Computed values

Cu₃Se₈ (R-3) was studied in DFT (r2SCAN), where its wavelength of the reflectance dip equals 610 nm and its dip reflectivity R_dip equals 21 %.
CuPt₇Ca₂P₃ (I-4m2) was studied in DFT (r2SCAN), where its mean Bader charge on calcium atoms equals 1.44 e, its mean Bader charge on platinum atoms equals -0.45 e, its mean Bader charge on copper atoms equals 0.47 e and its mean Bader charge on phosphorus atoms equals -0.06 e.